Calculated properties

Ge on Al's site next to a vacancy of O in α-Al2O3 (space group R-3c) (net spin 1 μB at charge 0 and 0 μB at charge -1) was studied in DD-r2SCAN, where its ΔQ in the one-dimensional configuration coordinate diagram (0/-1) equals 1.89 amu^½ Å and its max. atomic displacement, 0/-1 equals 0.25 Å.

C2H5(ads) on I-precovered Rh(111) with an I areal density of 5.0 × 10^14 cm⁻² (surface cell area 1.01 nm²) was studied in RPBE//rev-vdW-DF2 (remark: the same calculation in rev-vdW-DF2 missed its lab check on clean surfaces), where its ΔEf [CH4(g)/H2(g) reference] equals 2.56 eV and its adsorption energy difference from the bare surface (positive if weaker) equals 0.82 eV.

Within RPBE, Ti diffusion along the Σ5 (210)[001] symmetric tilt grain boundary in fcc Cu (remark: the same calculation in r2SCAN missed its lab check) is found to have an activation energy for migration of the Ti–vacancy pair on Cu sites along [001] of 0.80 eV, an Em of the Ti interstitial/interstitialcy along [001] of 1.21 eV and an Em of the Ti interstitial/interstitialcy along [1-20] of 1.21 eV.

SiH3SiH2SiH2 adsorbed on Si-terminated tetragonal MoSi2(112) precovered with 2.4 (CH3)3CN per nm² (1.65 nm² cell) was studied in r2SCAN+rVV10//rev-vdW-DF2 (remark: the same calculation in rev-vdW-DF2 missed its lab check on clean surfaces; the clean surface's cell may differ in width), where its adsorption energy difference from the bare surface (positive if weaker) equals 0.59 eV.

Within r2SCAN+rVV10, the reaction Si-O + HCl → Si-Cl + H-O of one molecule with one Si-O bond in borophosphosilicate glass with three B and two P to 14 Si (modelled as Si28B6P4O75) (at one 1.61 Å bond picked as typical, with the attacked Si bonded to 4 O, and the leaving O to 2 Si at an angle of 147° to the bond) (remark: the glass is a bond-switching model; the highest of 2 saddles; rough, as the saddle's unstable mode wasn't resolved) is found to have a transition-state ΔZPE with respect to the free molecule and the bare glass of 0.13 eV.

Within r2SCAN with HSE06 band edges, the Cr(i) defect in cubic ordered Ga0.75Al0.25P (space group P-43m, #215) (chemically ordered alloy) (remark: a lower state may be missing; less sure for a partly filled d or f shell; a charge may not be stable) is found to have a (2+/+) double donor level above the valence band of 0.15 eV and a (2+/+) double donor level below the conduction band of 2.13 eV.

Within r²SCAN, the N(S) defect in 2H-tungsten disulphide (space group P63/mmc, #194) (2H polytype, at the measured lattice, charge 0, C3v symmetry, atom: the defect's N, with 3 W as neighbours) is found to have a single-atom spring constant k_max along the stiffest direction with all other atoms clamped of 18.1 eV/Å², an intermediate principal value of the onsite force-constant tensor Φii (all other atoms clamped) of 17.8 eV/Å² and a self-force constant along the softest principal axis with the rest of the lattice frozen of 17.4 eV/Å².

Within HSE06-D3(BJ)//r2SCAN+rVV10, the etch step *Ga + *AsH2 + HF(g) → *Ga-F + AsH3(g) (HF turning AsH2 into AsH3, with its F going to Ga; once the site has reacted with 2 HF) on clean In0.5Ga0.5As(110) (1.46 nm² surface cell) (remark: its k-points omit Γ, so the gap may be too wide; the alloy is an ordered stand-in) is found to have a calculated electronic band gap of the thin slab prior to the step, with surface states included of 2.05 eV, a highest occupied level of the slab relative to the vacuum level before reaction of -5.57 eV, an E_LUMO (slab, before reaction, vs. vacuum) of -3.51 eV, a calculated post-step slab gap (thin slab, incl. surface states, free of gaseous products) of 2.01 eV, an E_HOMO − E_vac of the slab (after the step, any gaseous product desorbed) of -5.93 eV and a vacuum-aligned lowest unoccupied level of the product slab, free of gaseous products of -3.92 eV.

The Os(C) defect in cubic TiC (titanium monocarbide) (space group Fm-3m, #225) (chemical potentials bounded by the elemental phases or spontaneous vacancy formation, competing compounds not considered) was studied in PBEsol on r2SCAN geometries (remark: not checked against measurements), where its dissolution energy of Os from bulk Os (Ti-rich) equals 6.34 eV and its dissolution energy of Os from bulk Os (C-rich) equals 7.01 eV.

An O atom (neighbours In at 2.08 Å (which has 5 O), In at 2.18 Å (5 O), In at 2.27 Å (4 O), In at 2.35 Å (5 O); 2.91 Å from the defect) at an O vacancy holding two H (charge 0; as two H on metals; the missing O was bonded to 2 In and 1 Ga; nearest metals In at 1.8 Å, In at 2.1 Å, Ga at 2.9 Å, In at 3.2 Å and In at 3.5 Å) in amorphous In-Ga-Zn-O (In:Ga:Zn = 10:1:1) was studied in HSE06 on r2SCAN geometries (remark: such values missed their lab check; a learned potential made the glass), where its ¹⁷O quadrupole coupling constant (C_Q) equals 2.44 MHz and its quadrupole asymmetry parameter η equals 0.65.

Within r2SCAN+rVV10 on rescaled PBEsol geometries, atomic N_ads on the (110) face of cubic RuAl (ruthenium aluminide) (space group Pm-3m, #221) (bulk-terminated stepped (5 4 -1) surface, step edge along [1-11], terrace width 10.9 Å, one N per 10.3 Å of step length, step site coordinated to 1 Ru on the terrace, 1 Ru at the step edge, and 1 Ru plus 1 Al at the foot of the step) (remark: not checked against measurements; run without spin, though a magnetic state may lie lower) is found to have an energy relative to the most stable terrace site of -0.23 eV.

the dissociation of adsorbed Si2H6 into adsorbed SiH3SiH2 and H on Co/Si-terminated CoSi(100) at a preadsorbed Si coverage of 13.7 nm⁻² (surface cell area 1.17 nm²) was studied in r2SCAN+rVV10//rev-vdW-DF2 (remark: the same calculation in rev-vdW-DF2 missed its lab check on clean surfaces' barriers; the slab's lower magnetic state isn't used), where its transition-state energy relative to the adsorbed reactant equals 0.50 eV, its ETS − E(separately adsorbed products) equals 1.62 eV and its transition-state energy referenced to the vapor-phase reactant equals 0.10 eV.

The (C(O) + Ge(Ga)) complex in beta-gallium(III) oxide (charge 0, spin 1/2, on the Ga site with 4 O at a mean 1.84 Å and the O site with 3 Ga at a mean 1.87 Å, about C1 symmetry, nucleus: C with 1 Ge at 1.83 Å and 2 Ga at 1.89 to 1.93 Å, part of the defect and with the most spin) was studied in PBEsol on HSE06 geometries, where its A_iso(¹³C) equals 74.2 MHz, its axial component b of the carbon-13 hyperfine tensor (A∥ = a + 2b) equals 66.7 MHz and its site spin magnetisation (Voronoi-cell integration) equals 0.757 electrons.

Within PBEsol on HSE06 geometries, Ga on Si's site next to interstitial Cr in diamond cubic Si (space group Fd-3m) (charge +1, spin 2, about Cs symmetry, nucleus: Cr with 1 Ga at 2.46 Å and 9 Si at 2.52 to 2.82 Å, part of the defect and with the most spin) (remark: not checked against measurements) is found to have a ⁵³Cr quadrupole coupling constant of 9.35 MHz.

Within DD-RSH-CAM, Ce on Ge's site in quartz-type GeO2 (remark: the carriers may be the host's own; a charge may not be stable; not checked against measurements) is found to have a highest stable defect charge state of 2 e.

In-on-P substitution close to the interface of a pseudomorphic In0.5Ga0.5As layer on InP(001) (interface 1, 5.2 Å into InP, 4×In coordination) was studied in HSE06 (remark: one site in one model; one charge is only metastable; this method missed its lab check), where its position of the vertical -1 → -2 level above the top of the valence band of In0.5Ga0.5As equals 1.10 eV, its Franck-Condon relaxation energy in charge state -2 after the vertical transition from -1 equals 0.23 eV, its position of the vertical -2 → -1 level above the top of the valence band of In0.5Ga0.5As equals 0.66 eV, its Franck-Condon relaxation energy in charge state -1 after the vertical transition from -2 equals 0.22 eV and its ΔQ = (Σ mi ΔR_i²)^½ between charge states -1 and -2 equals 3.1 amu^½ Å.

Within r²SCAN, an extra nickel atom in amorphous hydrogenated silicon carbide (a-SiC:H) with H content of 42% (charge state 0, averaged over the lowest-energy site in each cell) (remark: not checked against measurements; the glass is a bond-switching model) is found to have a solution energy referenced to bulk Ni of 0.88 eV and an E_sol (ref. free Ni atom) of -3.71 eV.

the aqueous half-reaction [WO2F2(H2O)2] + e⁻ ⇌ [WOF2(OH)2]⁻ + H2O was studied in PBE0-D3(BJ)/SMD//B3LYP-D4 with no outer waters and a literature proton hydration energy (remark: the same calculation in ωB97M-V/SMD missed its lab check; the method's mean absolute error on like measurements is 0.38 V), where its standard reduction potential vs. SHE equals -0.51 V.

Within r2SCAN-D4/SMD//B3LYP-D4 with no outer waters, the uptake of SO4²⁻ by [Ag(SO4)(H2O)3]⁻ in aqueous solution, yielding [Ag(SO4)2]³⁻ + 3 H2O (ligand, in any protonation state: sulfate) (remark: the same calculation in ωB97M-V/SMD missed its lab check; the method's mean absolute error on like measurements is 10.1 log units; a structure keeps a stray imaginary mode) is found to have a log K for binding at 25 °C of 3.2.

Within optB86b-vdW on r2SCAN geometries, Be(i) diffusion in cubic NiSi2 (nickel disilicide) (space group Fm-3m, #225) (remark: not checked against measurements) is found to have a 3D migration barrier of 0.77 eV and a formation energy of the highest transition state for Be migration, referenced to bulk Be of 3.17 eV.

An O atom (bonded to 1 In and 2 Ga; 3.96 Å from the defect) at an O vacancy (charge 0; the missing O was bonded to 3 In and 1 Ga; nearest metals In at 1.7 Å, In at 2.0 Å, In at 2.4 Å, Ga at 2.4 Å and Ga at 3.4 Å) in amorphous In-Ga oxide (In:Ga = 1:1) was studied in LAK on r2SCAN geometries (remark: such values missed their lab check; a learned potential made the glass; the sign means little, as η is near 1), where its ¹⁷O quadrupole coupling constant (C_Q) equals -3.71 MHz.

Within LAK on r2SCAN geometries, an O atom (bonded to 2 Ga and 1 Zn; 3.19 Å from the defect) at an O vacancy (charge +2; the missing O was bonded to 2 Ga and 1 Zn; nearest metals Ga at 2.0 Å, Ga at 2.3 Å, Zn at 2.5 Å, Ga at 3.1 Å and Ga at 3.4 Å) in amorphous Ga-Zn-O with Ga:Zn = 2:1 (remark: such values missed their lab check; a learned potential made the glass; includes a lasting rearrangement of the glass) is found to have a ¹⁷O quadrupole coupling constant (C_Q) of 4.19 MHz.

thermal ALD of Ru on Ru(10-15) from Ru(chd)(CO)3, then CH3OH (doses: 10 Pa for 2 s then 100 Pa for 10 s, with 5 s purges, chd: 1,3-cyclohexadiene) was studied in a mean-field microkinetic model on rev-vdW-DF2 (worse than guessing on published processes) (remark: this model missed its lab check; every site acts as a step edge in the model; the precursor already loosens a ligand as it lands; the model has no sink for the precursor's carbon, so any that stays limits growth; by-products leave only because the model's crowding weakens their binding; self-limited growth, with solid C favoured), where its net Ru loading per cycle at T = 100 °C equals 0.27 atoms/nm².

Fe on Nb's site in Nb (space group Im-3m) was studied in RPBE (remark: the same calculation in PBEsol missed its lab check), where its relaxation volume ΔV_rel equals -7.9 Å3, its biaxial strain coefficient of the formation energy, (110) plane, tensile strain positive equals 42 meV/% and its dE_f/dε (uniaxial stress ∥ [100], tensile ε > 0) equals 24 meV/%.

the reaction HfF* + H* → Hf* + HF* on Si-terminated HfSi(210) (axes b < c < a) was studied in optB88-vdW//rev-vdW-DF2 (remark: the same calculation in rev-vdW-DF2 missed its lab check; a lower minimum lies just before the saddle), where its activation barrier with respect to the separately adsorbed reactants equals 2.64 eV.

Within ωB97M-V/SMD//B3LYP-D4, the third transition state in the aqueous cleavage of the Si-O bond of Si(OSiH3)(OH)F-OSiH3 (a cluster model of SiO2) by F⁻ with NH4⁺ (3 further explicit waters, etchant at 1 mol/L, its parts already together, associative path; at this point: Si-O breaks) is found to have a WBI of the Si–O bond to the leaving group of 0.21, an IAO partial charge of the central Si of 2.00 e and an IAO-derived partial atomic charge on the O being displaced of -0.87 e.

an isolated W adatom on W-doped Al(111) (25% substitution in the first layer) was studied in transition-state theory on PBEsol (remark: not checked against measurements; the adatom is partly embedded, or the surface buckles under it; the added element's arrangement is assumed; the prefactor is assumed, and may be tenfold off), where its atomic exchange rate per path, adatom with surface atom, at 25 °C equals 82000 s⁻¹, its atomic exchange rate per path, adatom with surface atom, at 100 °C equals 4e+06 s⁻¹, its atomic exchange rate per path, adatom with surface atom, at 250 °C equals 3.5e+08 s⁻¹ and its atomic exchange rate per path, adatom with surface atom, at 400 °C equals 4.6e+09 s⁻¹.

Within r2SCAN+rVV10//rev-vdW-DF2, Ir(C2H4)2Cp adsorbed on Ir(211) precovered with 1.6 (Cp) per nm² (surface cell area 1.82 nm²) (remark: the same calculation in rev-vdW-DF2 missed its lab check on clean surfaces) is found to have a formation energy (against Ir(C2H4)2Cp(g)) of -3.60 eV and an adsorption energy difference from the bare surface (positive if weaker) of 2.03 eV.

Sc on Al's site next to interstitial N in wurtzite AlN (space group P63mc) (charge +1, spin 1, about Cs symmetry, nucleus: Al with 4 N at 1.84 to 1.91 Å, 2.6 Å from the atom with the most spin, mean of 2 alike) was studied in PBEsol on HSE06 geometries (remark: the isotropic part lacks core polarization), where its a_iso(²⁷Al) equals 29.1 MHz and its b(²⁷Al) = (A∥ − A_iso)/2 equals 4.59 MHz.

Within BEEF-vdW on rev-vdW-DF2 geometries, an ordered monolayer of the amine C6H7N (R-NH2 → RNH2*, R = phenyl) on Re(0001) (clean surface) (surface density 3.81 molecules per nm², 2 in each cell) (remark: this kind of calculation missed its lab check; such changes were mostly too negative; not every molecule is bonded to the surface; a ring has leant over, and binds through its carbons) is found to have a ΔWF upon coating of -1.95 eV.

Within DD-r2SCAN, Na on Zn's site next to a vacancy of Zn in zinc-blende ZnS (space group F-43m) (in its lowest form at each charge) (remark: not checked against measurements) is found to have a relaxation volume for q = -1, EF at the VBM of 3.4 Å3, a charge-state -1 relaxation volume, Fermi level pinned to the conduction band edge of -6.5 Å3, a minimum dE_f/dε over defect orientations for biaxial tensile strain in the (001) plane, q = -1, EF at the VBM of -64 meV/%, a maximum dE_f/dε over defect orientations for biaxial tensile strain in the (001) plane, q = -1, EF at the VBM of 87 meV/%, a minimum ∂E_form/∂ε over orientations, uniaxial tension along [110] with lateral relaxation, charge state -1, Fermi level at Ev of -41 meV/% and a strain coefficient of the formation energy (tension positive) for uniaxial loading along [110] with free lateral relaxation, most positive over orientations, charge -1, Fermi level at EV of 95 meV/%.

Within r2SCAN+rVV10, the etch step CF3I(g) → CF2 (near the surface, with no covalent bond to it) + F (on 1 Si) + I (on 1 C and 1 Si) (CF3I breaking its C-I bond) on bare 4H-SiC(11-20) surface (1.07 nm² surface cell) (remark: not checked against measurements) is found to have an adsorption energy before reaction (negative if bound) of -1.03 eV and an energy of the product relative to the separated reactants of -1.53 eV.